Computed values

compound & symmetry & system & theory & remark & result \\
\hline
HfSiO4 & I41/amd & vacancy of O next to a vacancy of Si, charge -2, atom: O with 2 Hf at 1.92 to 1.99 Å, 1.7 Å from the defect & HSE06 ΔSCF on r2SCAN geometries & such values missed their lab check & O 1s core-electron binding energy shift (ΔCEBE) relative to the pristine lattice -3.10 eV \\
amorphous InGaZnO₄ generated with a cooling rate of 3 K/ps & - & O atom (neighbours Ga at 1.88 Å (which has 4 O), Ga at 1.94 Å (4 O), Zn at 2.18 Å (4 O), In at 2.31 Å (5 O); 2.68 Å from the defect) at an O vacancy (charge +2; the missing O was bonded to 1 In, 2 Ga and 1 Zn; nearest metals In at 2.2 Å, Zn at 2.4 Å, Ga at 2.5 Å, Ga at 2.8 Å and In at 3.1 Å) & LAK ΔSCF on r2SCAN geometries & not checked against measurements; a learned potential made the glass; without the cell's charged background, about 0.2 eV higher per unit of positive charge & O 1s core-level shift (CLS) from the mean O binding energy in the pristine film 0.53 eV \\
amorphous gallium-zinc oxide (5:1 Ga:Zn) & - & O atom (of a hydroxyl; neighbours Ga at 1.89 Å (which has 5 O), Ga at 1.90 Å (5 O); H at 1.004 Å; 1.0 Å from the defect) at interstitial H (charge +1; as a hydroxyl; nearest metals Zn at 2.4 Å, Ga at 2.6 Å, Ga at 2.6 Å, Zn at 2.8 Å and Zn at 2.8 Å) & HSE06 ΔSCF on r2SCAN geometries & a learned potential made the glass; without the cell's charged background, about 0.2 eV higher per unit of positive charge & O 1s core-level shift (CLS) from the mean O binding energy in the pristine film 0.75 eV \\
α-Al₂O₃ & #167 & N_{O}–v_{O} complex, charge -1, atom: O with 4 Al at 1.83 to 2.02 Å, 2.6 Å from the defect & r2SCAN ΔSCF & such values missed their lab check & O 1s core-electron binding energy shift (ΔCEBE) relative to the pristine lattice -0.68 eV; initial-state contribution to the O 1s core-level shift relative to the perfect crystal -0.58 eV; ΔEB(O 1s) due to final-state effects (vs. the pristine host) -0.10 eV \\
amorphous HfO2 on amorphous Al2O3 & - & O atom (bonded to 1 Al at 1.83 Å and 3 Hf at 2.12 to 2.30 Å; 2.6 Å from the defect's centre; 0.6 Å into the amorphous HfO2 from the interface) at an O vacancy (charge -2; 0.5 Å into the amorphous Al2O3 from the interface) in a stack & r2SCAN ΔSCF on HSE06 geometries & atoms' shifts narrowly missed their lab check; one small model of the interface & O 1s BE shift (reference: mean peak position inside the amorphous HfO₂, defect absent) 0.38 eV \\
Hf₀.₅Zr₀.₅O₂/SiO₂/(001) Si heterostructure & - & O atom (bonded to 1 Si at 1.63 Å, 1 Hf at 2.17 Å and 1 Zr at 2.21 Å; 0.5 Å into the amorphous SiO2 from the SiO2/Hf0.5Zr0.5O2 interface nearest the channel's upper face) in a stack & r2SCAN ΔSCF on HSE06 geometries & atoms' shifts narrowly missed their lab check; one small model of the interface & O 1s BE shift (vs. mean line inside the a-SiO₂ on top of the channel) -0.68 eV \\
quartz (SiO₂) & #154 & Ga_{Si}–S_{O} complex, charge -1, atom: O with 1 Si at 1.58 Å and 1 Ga at 1.82 Å, 1.8 Å from the defect & PBEsol ΔSCF on r2SCAN geometries & such values missed their lab check & O 1s core-electron binding energy shift (ΔCEBE) relative to the pristine lattice -2.36 eV \\
amorphous In-Ga-Zn oxide (In:Ga:Zn = 10:1:1) & - & O atom (of those within 4 Å) whose 1s level changes most at an O vacancy holding one H (charge -1; with two electrons trapped on metals) & HSE06 ΔSCF on r2SCAN geometries & not checked against measurements; a learned potential made the glass; without the cell's charged background, about 0.2 eV higher per unit of positive charge; most sites may ionize in a larger cell; some sites include a lasting rearrangement of the glass; most sites are probably less stable than at charge +1 & site-averaged O 1s CLS (9 sites, site BE minus mean O BE in the defect-free film) -0.24 eV; ΔBE(O 1s) relative to the O mean in the defect-free film (min of 9 sites) -0.80 eV; Eb(O 1s, highest of 9 sites) − Eb(O 1s, defect-free film mean) 0.33 eV \\
fluorinated m-HfO₂(1̄11) slab with 18.3 F atoms per nm² of surface & - & O atom (bonded to C, and to Hf of the surface) of intact adsorbed HCOOH, adsorption density 0.76 nm⁻² & r2SCAN ΔSCF on r2SCAN+rVV10 geometries & not checked against measurements; the surface is metastable, as it has a lower form; a bond of the surface opens & O 1s binding energy shift relative to O bonded to C in gas-phase HCOOH 0.85 eV; initial-state term of ΔEB(O 1s) relative to O attached to C in HCOOH gas 2.48 eV; electronic relaxation part of the oxygen 1s XPS shift, referenced to O attached to C in HCOOH vapour -1.63 eV \\
bixbyite In2O3 & Ia-3 & vacancy of In next to interstitial H, charge -2, on the In site with 6 O at 2.13 to 2.23 Å, atom: O with 3 In at 2.05 to 2.12 Å, 2.4 Å from the defect & HSE06 ΔSCF on r2SCAN geometries & such values missed their lab check & O 1s core-electron binding energy shift (ΔCEBE) relative to the pristine lattice -1.50 eV \\
amorphous multicomponent oxide with In, Ga and Zn cations in a mole ratio of 2:1:1 & - & O atom (of a hydroxyl; neighbours In at 2.10 Å (which has 5 O), In at 2.17 Å (5 O), In at 2.27 Å (6 O); H at 0.997 Å; 1.0 Å from the defect) at interstitial H (charge +1; as a hydroxyl; nearest metals In at 2.4 Å, In at 2.5 Å, Ga at 2.6 Å, In at 2.8 Å and In at 3.0 Å) & LAK ΔSCF on r2SCAN geometries & a learned potential made the glass; without the cell's charged background, about 0.2 eV higher per unit of positive charge & O 1s core-level shift (CLS) from the mean O binding energy in the pristine film 1.94 eV \\
SiO₂ on a 4H-SiC(112̄0) substrate & - & O atom (bonded to 2 Si at 1.59 Å with an angle of 174°; 3.2 Å from the defect's centre; 2.2 Å into the amorphous SiO2 from the interface) at a Si dangling bond (backed by three C) with added F (charge 0; 0.2 Å into the 4H-SiC from the interface) in a stack & HSE06 ΔSCF & atoms' shifts narrowly missed their lab check; one small model of the interface & O 1s BE shift (reference: mean peak position inside the amorphous SiO₂, defect absent) -0.44 eV \\
SiO2 on Si0.75Ge0.25(001) strained to Si & - & O atom (bonded to 2 Si at 1.60 to 1.61 Å with an angle of 146°; 3.8 Å from the defect's centre; 5.6 Å into the amorphous SiO2 from the interface) at interstitial H (charge -1; 4.3 Å into the amorphous SiO2 from the interface) in a stack & HSE06 ΔSCF & atoms' shifts narrowly missed their lab check; one small model of the interface; the alloy is an ordered stand-in & O 1s BE shift (reference: mean peak position inside the amorphous SiO₂, defect absent) -0.55 eV \\
amorphous multicomponent oxide with In, Ga and Zn cations in a mole ratio of 2:1:2 & - & O atom (neighbours Zn at 1.96 Å (which has 4 O), Zn at 2.06 Å (5 O), In at 2.11 Å (4 O), In at 2.17 Å (6 O)), sample 1, generated by quenching, no defect introduced & HSE06 ΔSCF on r2SCAN geometries & not checked against measurements; a learned potential made the glass & O 1s core-level shift (CLS) from the mean O binding energy in the pristine film 0.33 eV \\
HfO₂ film on the Si(001) substrate & - & O atom (bonded to 3 Hf at 2.06 to 2.15 Å; 3.7 Å from the defect's centre; 2.6 Å into the amorphous HfO2 from the interface) at an O vacancy (charge 0; 4.2 Å into the amorphous HfO2 from the interface) in a stack & PBEsol ΔSCF on HSE06 geometries & atoms' shifts narrowly missed their lab check; one small model of the interface & O 1s core-level shift (CLS) referenced to the same atom in the defect-free cell -0.08 eV; initial-state component of the O 1s CLS vs. the same atom in the defect-free cell 0.01 eV; final-state component of the O 1s CLS vs. the same atom in the defect-free cell -0.09 eV \\
(0001)-oriented hexagonal La₂O₃ with a hydroxylated surface carrying 10.0 OH sites per nm² & - & surface O atom (bonded to 5 La; 3.2 Å below the surface's top heavy atom; one of 4 alike) & r2SCAN ΔSCF on r2SCAN+rVV10 geometries & its lab check passed, but had no case like this; one of several forms of this termination; the surface is metastable, as it has a lower form; the substrate's O line converged slowly; a little less sure, as it converged slowly & ΔBE(O 1s) vs. the substrate peak -0.18 eV; final-state component of the O 1s CLS (referenced to the substrate line) 0.00 eV \\
a-Al₂O₃/a-InGaZnO₄ stack & - & O atom (bonded to 1 Ga at 1.91 Å, 2 Zn at 2.02 to 2.27 Å and 1 In at 2.25 Å; 2.4 Å from the defect's centre; 5.1 Å into the amorphous InGaZnO4 from the interface) at an O vacancy (charge 0; 6.4 Å into the amorphous InGaZnO4 from the interface) in a stack & PBEsol ΔSCF on HSE06 geometries & atoms' shifts narrowly missed their lab check; one small model of the interface & O 1s BE shift (reference: mean peak position inside the amorphous InGaZnO₄, defect absent) 0.26 eV; initial-state part of ΔEB(O 1s) w.r.t. the mean EB of interior sites in amorphous InGaZnO₄ with the defect absent 0.45 eV; final-state contribution to the O 1s core-level shift relative to the mean line inside defect-free amorphous InGaZnO₄ -0.19 eV \\
amorphous In-Ga oxide (In:Ga = 1:1) & - & O atom (neighbours Ga at 1.83 Å (which has 4 O), Ga at 1.83 Å (4 O), In at 2.11 Å (6 O)), defect-free, quenched sample 1 & LAK ΔSCF on r2SCAN geometries & not checked against measurements; a learned potential made the glass & O 1s core-level shift (CLS) from the mean O binding energy in the pristine film 1.07 eV \\
amorphous indium-zinc oxide (1:3 In:Zn) & - & O atom (of those within 4 Å) whose 1s level changes most at interstitial H (charge -1) & HSE06 ΔSCF on r2SCAN geometries & not checked against measurements; a learned potential made the glass; without the cell's charged background, about 0.2 eV higher per unit of positive charge; some sites include a lasting rearrangement of the glass; most sites probably have a lower form & site-averaged O 1s CLS (16 sites, site BE minus mean O BE in the defect-free film) -0.33 eV; ΔBE(O 1s) relative to the O mean in the defect-free film (min of 16 sites) -0.97 eV; Eb(O 1s, highest of 16 sites) − Eb(O 1s, defect-free film mean) 0.59 eV; O 1s XPS binding energy shift from the oxygen average of the defect-free film, mean of the 5 sites coordinated to 2 In and 2 Zn -0.34 eV; O 1s XPS binding energy shift from the oxygen average of the defect-free film, mean of the 8 sites coordinated to 1 In and 3 Zn -0.20 eV \\
bare CoSi2(111), ending in a Si-Co-Si trilayer & - & O atom (in C2CoNO3; bonded to N) of reacted Co(CO)3(NO) (split into C2CoNO3 (on Co and Si) and CO (on Co)), coverage 0.91 per nm² & PBEsol ΔSCF on r2SCAN+rVV10 geometries & not checked against measurements; other products may be lower & O 1s CLS vs. N-bonded O in gas-phase Co(CO)₃(NO) (WF of the adsorbate-free surface added) -2.38 eV \\
amorphous multicomponent oxide with In, Ga and Zn cations in a mole ratio of 4:2:3 & - & O atom (neighbours Zn at 2.09 Å (which has 4 O), In at 2.16 Å (5 O), In at 2.17 Å (6 O), In at 2.22 Å (5 O); 2.58 Å from the defect) at an O vacancy holding one H (charge +1; as H on metal; the missing O was bonded to 3 In and 1 Zn; nearest metals In at 2.1 Å, In at 2.3 Å, Zn at 2.4 Å, In at 2.7 Å and Zn at 3.1 Å) & r2SCAN ΔSCF & not checked against measurements; a learned potential made the glass; without the cell's charged background, about 0.2 eV higher per unit of positive charge & O 1s core-level shift (CLS) from the mean O binding energy in the pristine film -0.19 eV \\
clean Ru(0001) surface & - & O atom (bonded to C, and to Ru of the surface; one of 3 alike) of intact adsorbed tricarbonyl(1,3-cyclohexadiene)ruthenium, adsorption density 0.99 nm⁻² & r2SCAN ΔSCF on r2SCAN+rVV10 geometries & not checked against measurements; at best metastable, as a reacted form is lower & core-level O 1s binding-energy shift (relative to O bonded to C in gaseous Ru(chd)(CO)3, after adding the adsorbate-free surface's work function) -3.25 eV; initial-state part of the O 1s shift (relative to O bonded to C in gaseous Ru(chd)(CO)3, after adding the adsorbate-free surface's work function) -0.23 eV; final-state (screening) part of the O 1s shift (relative to O bonded to C in gaseous Ru(chd)(CO)3, after adding the adsorbate-free surface's work function) -3.02 eV \\
dimerized Si(100) (2×1) fully covered by NH₂/H pairs, one per dimer, with the NH₂ groups in line along one side of the row & - & O atom (in H2O, which has no bond to the surface; bonded to 2 H; accepting an H bond from N, donating an H bond to N) of reacted H2O2 (split into H2O (with no bond to the surface) and O (on Si)), adsorption density 0.85 nm⁻² & PBEsol ΔSCF on r2SCAN+rVV10 geometries & not checked against measurements; other products may be lower & O 1s XPS chemical shift vs. O bonded to both H and O in the free H₂O₂ molecule -4.52 eV \\
amorphous gallium-zinc oxide (1:5 Ga:Zn) & - & O atom (neighbours Ga at 1.85 Å (which has 4 O), Zn at 1.88 Å (4 O), Zn at 1.91 Å (4 O)), sample 2, generated by quenching, no defect introduced & HSE06 ΔSCF on r2SCAN geometries & not checked against measurements; a learned potential made the glass & O 1s core-level shift (CLS) from the mean O binding energy in the pristine film -0.04 eV \\
ZnO & - & Ga_{Zn}–v_{Zn} complex, charge -1, atom: O with 3 Zn at 1.88 to 1.89 Å, 2.1 Å from the defect & PBEsol ΔSCF on r2SCAN geometries & such values missed their lab check & O 1s core-electron binding energy shift (ΔCEBE) relative to the pristine lattice -1.41 eV \\
antiferrodistortive SrTiO₃ & - & Hᵢ, charge +1, atom: O with 1 H at 0.97 Å, 2 Ti at 2.11 Å and 4 Sr at 2.65 to 3.03 Å, 1.0 Å from the defect & PBEsol ΔSCF on r2SCAN geometries & such values missed their lab check & O 1s BE shift referenced to the same crystallographic site in the pristine host 1.93 eV; O 1s core-level binding energy shift relative to the average over O sites in the perfect crystal 1.93 eV \\
diamond-cubic Ge & Fd-3m & N on Ge's site next to interstitial O, at the measured lattice, charge -1, atom: O with 2 Ge at 1.77 to 1.81 Å, part of the defect & r2SCAN ΔSCF & such values missed their lab check; one k-point can split like atoms by about 0.3 eV & O 1s core-level binding energy shift relative to interstitial O in charge state 0 0.02 eV; initial-state O 1s binding-energy shift with respect to the O interstitial with charge 0 0.03 eV; final-state relaxation contribution to the O 1s BE shift (reference: O interstitial at charge 0) -0.01 eV \\
amorphous gallium-zinc oxide (2:1 Ga:Zn) & - & O atom (neighbours Ga at 1.85 Å (which has 5 O), Ga at 1.86 Å (5 O), Zn at 1.87 Å (4 O)), sample 2, generated by quenching, no defect introduced & LAK ΔSCF on r2SCAN geometries & not checked against measurements; a learned potential made the glass & O 1s core-level shift (CLS) from the mean O binding energy in the pristine film -0.35 eV \\
amorphous indium-gallium oxide (2:1 In:Ga) & - & O atom (of those within 4 Å) whose 1s level changes most at an O vacancy holding one H (charge +1) & r2SCAN ΔSCF & not checked against measurements; a learned potential made the glass; without the cell's charged background, about 0.2 eV higher per unit of positive charge; some sites include a lasting rearrangement of the glass & site-averaged O 1s CLS (5 sites, site BE minus mean O BE in the defect-free film) 0.10 eV; ΔBE(O 1s) relative to the O mean in the defect-free film (min of 5 sites) -0.58 eV; Eb(O 1s, highest of 5 sites) − Eb(O 1s, defect-free film mean) 0.48 eV \\
Al2O3/SiO2 on Si(001) & - & O atom (bonded to 3 Al at 1.79 to 1.91 Å; 1.1 Å into the amorphous Al2O3 from the SiO2/Al2O3 interface nearest the channel's lower face) in a stack & r2SCAN ΔSCF on HSE06 geometries & atoms' shifts narrowly missed their lab check; one small model of the interface; includes this model's interface dipole & O 1s BE shift (vs. mean line inside the a-SiO₂ on top of the channel) -1.20 eV \\
clean Cu(100) surface & - & O atom (in O2; bonded to O, and to 2 Cu of the surface; one of 2 alike) of reacted O3 (split into O (on Cu) and O2 (on Cu)), adsorption density 0.99 nm⁻² & r2SCAN ΔSCF on r2SCAN+rVV10 geometries & not checked against measurements; other products may be lower & O 1s XPS chemical shift referenced to O bonded to O in gas-phase O₃, with the work function of the surface without adsorbate added -6.89 eV; initial-state contribution to the O 1s core-level shift relative to O bonded to O in gas-phase O₃ (work function of the adsorbate-free surface added) -2.12 eV; ΔBE_final-state(O 1s) relative to O bonded to O in O₃(g) after adding Φ of the adsorbate-free surface -4.77 eV \\
a-La₂O₃/a-SiO₂ stack & - & O atom (bonded to 1 Si at 1.57 Å and 1 La at 2.34 Å with an angle of 120°; 1.3 Å into the amorphous SiO2 from the interface) in a stack & PBEsol ΔSCF on HSE06 geometries & atoms' shifts narrowly missed their lab check; one small model of the interface; includes this model's interface dipole & EB − ⟨EB⟩ for O 1s (average taken inside the amorphous La₂O₃) 0.72 eV; initial-state contribution to the O 1s core-level shift relative to the mean line inside the amorphous La₂O₃ -0.49 eV; O 1s binding-energy shift due to final-state effects (reference: average line inside the amorphous La₂O₃ film) 1.21 eV \\